Simulation summary

Compound	Symmetry	Case	Functional	Atomic volume [Å³/atom]
TlCuO2	P63/mmc	-	PBEsol	15.2
Sn3Au3CuAg	P3m1	+1.5% biaxial strain in the (10-10) plane	r2SCAN	21.3
InCo7	Fm-3m	-	PBEsol	11.5
Mg2Ge3	C2/m	-	optB86b-vdW	19.6